We ran r2SCAN+rVV10 on Tl3YSb2Te6 (#12) and found that its ΔHf is -0.57 eV/atom.

When SrAl2Ge2O8 (#15) is calculated with DFT-r2SCAN, the ΔHf is -2.67 eV/atom.

When Li3Cr2(PO4)2F2 (#2) is calculated with r2SCAN+U, the ΔHf is -2.61 eV/atom.

When Na2In2(HPO4)4·H2O (#2) is calculated with DFT-r2SCAN, the ΔHf is -1.98 eV/atom.

When Sr5Rh3 (#193) is calculated with DFT-r2SCAN, the ΔHf is -0.13 eV/atom.

We ran DFT-r2SCAN on CrFe3Rh6 (#11) and found that its ΔHf is -0.11 eV/atom.

When C18H18Eu2N2O22 (#2) is calculated with r2SCAN+rVV10, the ΔHf is -1.00 eV/atom.

We ran DFT-r2SCAN on RbYbZrF7 (Cmcm) and found that its ΔHf is -3.90 eV/atom.

As measured, LaIn3 (AuCu3 type, Pm-3m) has a formation enthalpy of -49.94 kcal/mol (298 K, DTA). When LaIn3 (#194) is calculated with DFT-r2SCAN, the ΔHf is -0.60 eV/atom.

When Na3Pu2TaN6 (C2/m) is calculated with DFT-r2SCAN, the ΔHf is -1.00 eV/atom.

When RbK2Hg2Br7 (I4/mmm) is calculated with r2SCAN+rVV10, the ΔHf is -1.23 eV/atom.

When FeCo4Ir15 (P4/mmm) is calculated with DFT-r2SCAN, the ΔHf is 0.02 eV/atom.